Computed values

Formula & Space group & Case & Method & Remark & Result \\
\hline
gas-phase dissociative ionization e⁻ + ZnMe(dmae) → Zn(dmae)⁺ + CH3 + 2 e⁻ & - & dmae: 2-dimethylaminoethoxo & r2SCAN-D4//ωB97X-D3(BJ) & not checked against measurements & thermodynamic threshold energy at 0 K 9.65 eV \\
cubic ZrN & Fm$\bar{3}$m, no. 225 & migration of the fluorine interstitial & r²SCAN & not checked against measurements & classical energy barrier to three-dimensional migration (no ZPE) 1.79 eV; ZPE-corrected migration barrier for 3D diffusion 1.76 eV \\
gas-phase dissociative electron attachment e⁻ + Ru(allyl)Cl(CO)3 → RuCl(CO)3 + allyl⁻ & - & - & PBE0-D3(BJ)//ωB97X-D3(BJ) & not checked against measurements & thermodynamic threshold energy at 0 K 2.08 eV \\
bare TiN(100) & - & MoCl5 adsorbed on a full inhibitor layer of trimethoxy(phenyl)silane (bound by SiPh(OMe)3 → SiC8H11O2* + CH3O*; 1.1 per nm²), 1.78 nm² cell & optB88-vdW//r2SCAN+rVV10 & not checked against measurements; its electronic state is in doubt & ΔE$_{ads}$ for the molecularly adsorbed state (negative = stable) -6.45 eV \\
amorphous InGaZnO$_{4}$ with a low mass density of 5.24 g cm⁻³ & - & O atom (bonded to 1 In, 1 Ga and 1 Zn; 1.92 Å from the defect) at interstitial H (charge -1; as a hydroxyl; nearest metals Ga at 2.4 Å, Zn at 2.5 Å, Zn at 2.5 Å, In at 2.6 Å and In at 3.1 Å) & LAK on r2SCAN geometries & such values missed their lab check; a learned potential made the glass; metals trap two of the electrons, and in HSE06 such forms are almost never as stable as charge +1; includes a lasting rearrangement of the glass & ¹⁷O quadrupole coupling constant (C_Q) 3.78 MHz \\
beta-Si3N4 & P63/m & Si on N's site next to a vacancy of N, on the N site with 3 Si neighbours at a mean 1.73 Å and the N site with 3 Si neighbours at a mean 1.74 Å, net spin 0 μB at charge +2 and 1 μB at charge +1, in a metastable form at charge +2 & HSE & such energies were too low in their lab check & vertical photoluminescence energy for electron capture at charge +2 3.20 eV; vertical defect-to-conduction-band transition energy, initial charge +1 5.32 eV; vertical emission energy for radiative capture of a hole by the defect in charge state +1 0.44 eV; optical ionization energy (vertical) for hole detrapping from charge +2 2.57 eV \\
dissociative (e,2e) ionization of gas-phase AsCl$_{2}$(NCO) to NCO⁺ and neutral AsCl$_{2}$ & - & - & CCSD(T)//ωB97X-D3(BJ) & not checked against measurements & thermodynamic threshold energy at 0 K 14.97 eV \\
amorphous GaZnO_x (Ga/Zn = 5/1) & - & H atom (no metal; nearest O at 2.75 and 2.83 Å; H at 0.746 Å) at an O vacancy holding two H (charge +1; as H2; the missing O was bonded to 3 Ga; nearest metals Ga at 1.7 Å, Ga at 2.6 Å, Ga at 2.8 Å, Ga at 2.9 Å and Ga at 3.4 Å) & r²SCAN & not checked against measurements; a learned potential made the glass; this form is never the stable one in HSE06 & ¹H a$_{iso}$ 3.3 MHz; principal hyperfine parameter A$_{ii}$ of ¹H (smallest in magnitude) 0.4 MHz; principal value of A(¹H) with the second-largest magnitude 1.6 MHz; ¹H hyperfine coupling tensor principal component (largest in magnitude) 7.8 MHz \\
bare Ru(0001) & - & tricarbonyl(trimethylenemethane)ruthenium adsorbed on a full inhibitor layer of pivalic acid (bound by tBuCOOH → C5H9O2* + ½ H2; 3.8 per nm²), 1.57 nm² cell, gas at 10 Pa & transition-state theory on rev-vdW-DF2//r2SCAN+rVV10 & not checked against measurements; with estimated vibrations & base-10 logarithm of the equilibrium fractional coverage of the intact adsorbate at 250 °C, without reactions -9.7 \\
the gas-phase dissociation AlBr3(NHMe2)⁺ → AlBr3 + HNMe2⁺ & - & - & ωB97M-V//ωB97X-D3(BJ) & not checked against measurements & D(0 K) 0.70 eV \\
gaseous ReO3Br & - & name: bromotrioxorhenium & ωB97X-D3(BJ) & - & Hirshfeld charge on Re 0.83 e; Hirshfeld partial charge on each oxygen atom -0.27 e; Hirshfeld charge on Br -0.03 e \\
Hf$_{0.5}$Zr$_{0.5}$O$_{2}$:Sn (polar orthorhombic, Pca2_1) with Sn on 6.25% of cation sites and 1.56% of O sites vacant, the vacancies uncompensated & - & σ = 0, Hf$_{15}$Zr$_{15}$Sn$_{2}$O$_{63}$ SQS (one configuration), homogeneous P reversal through Pbcm, O anions traversing the metal planes & HSE06 on r2SCAN+rVV10 geometries & - & computed E$_{g}$ (at the transition state) 3.80 eV \\
HCHO on partially silylated alpha-cristobalite SiO$_{2}$(101) with 2.4 OSiMe3 and 2.4 OH per nm² & - & non-dissociative adsorption, θ = 0.61 nm⁻² & r2SCAN+rVV10 & distant slab atoms move, so it may depend on the cell's size; one of several forms of this termination; at best metastable, as a reacted form is lower in r2SCAN+rVV10 & shortest hydrogen bond donated by surface O-H groups, H···O distance 1.69 Å; maximum adsorption-induced C–O bond length change 0.014 Å; maximum adsorption-induced C–H bond length change -0.009 Å \\
unimolecular decomposition of isolated SeI⁺ to Se and I⁺ & - & - & ωB97M-V//ωB97X-D3(BJ) & not checked against measurements & D(0 K) 3.35 eV \\
4H-SiC & - & $\mathrm{B_{C}}$, lowest-energy configuration for each charge state & HSE & not checked against measurements & charge-state -1 relaxation volume, Fermi level pinned to the valence band edge 5.2 Å3; relaxation volume in charge state -1 with the Fermi level at the conduction band minimum 4.9 Å3; slope of defect formation energy vs. (001) biaxial tensile strain, charge state -1, Fermi level at VBM -105 meV/%; formation energy strain slope, uniaxial tension ∥ [100], q = -1, E$_{F}$ − E$_{VBM}$ = 0 -41 meV/% \\
O atom at the coherent Ir/Ru interface with Ir(111) ∥ Ru(0001) & - & A = 0.77 nm² per solute, coincidence lattice of 1:1 surface meshes, azimuthal rotation 0°, Ru strained by 0.5% and 0.5% & r²SCAN & this method missed its lab check; an idealized interface, with no sites tried inside the Ru; the conductor would break within itself first & free-surface minus interface segregation energy per solute atom (Rice-Wang, negative = embrittling), with the solute on the Ir fracture surface -3.03 eV; change in work of separation per area for cleavage that leaves the solute on iridium -0.63 J/m² \\